## HfZrTiSiO8 (space group P2)
SevenNet-0 (machine-learned potential) results
remark: doubtful: the cell and its end members may not have kept one structure
formation energy referenced to the P2 phases of HfZrTi2O8 and HfZrSi2O8: 8.597 meV per atom